compound & symmetry & system & theory & mean outward shift of the defect site's first shell of neighbours [Å] & largest shift of a host atom [Å] \\
\hline
GaAl₂B₃N₆ & Pm & neutral B antisite on the Al site (site 1 of 2), 24-atom simulation cell & DFT-HSE06 & -0.140 & 0.221 \\
In₂AlP₃ & P2₁ & neutral Al vacancy defect, 24-atom simulation cell & DFT-PBEsol & -0.630 & 2.209 \\
MgPtNiAl & F-43m & neutral Pt vacancy defect, 32-atom simulation cell & DFT-r2SCAN & -0.093 & 0.243 \\
ordered Ta₀.₅Nb₀.₅W & Pmmm & neutral Ta vacancy defect, 32-atom simulation cell & DFT-r2SCAN & -0.082 & 0.110 \\
Rh3Zn2Al & Cmmm & neutral Al vacancy, 36-atom cell & DFT-r2SCAN & -0.030 & 0.043 \\
Ge₂Si₉C & Cm & neutral Si antisite on the Ge site (site 1 of 2), 48-atom simulation cell & DFT-r2SCAN & -0.062 & 0.063 \\
Mg₃Sc₄Hf & P4/mmm & neutral Sc vacancy defect (next to 8 Mg and 4 Sc), 32-atom simulation cell & DFT-r2SCAN & -0.043 & 0.075 \\
Sr₂Rh₄InAs₃ & P-4m2 & neutral Rh vacancy defect (site 1 of 3), 30-atom simulation cell & DFT-r2SCAN & -0.025 & 0.148 \\
WMo₈Pt₃ & P2/m & neutral Pt antisite on the Mo site (site 4 of 5), 24-atom simulation cell & DFT-r2SCAN & -0.003 & 0.061 \\
La₂Y₃LuO₉ & P3m1 & neutral O vacancy defect (site 6 of 9), 45-atom simulation cell & DFT-r2SCAN & 0.027 & 0.070 \\
Ta₂NbFe₉ & R-3m & neutral Ta vacancy defect, 36-atom simulation cell & DFT-r2SCAN & -0.014 & 0.123 \\
SrCu3 & C2/m & neutral Cu vacancy (site 4 of 4), 36-atom cell & DFT-r2SCAN & 0.113 & 0.233 \\